Computed values

rhombohedral CrMn₃S₆ (space group R-3, rhombohedral) by DFT (PBEsol) -> cell volume per atom 15 Å³ per atom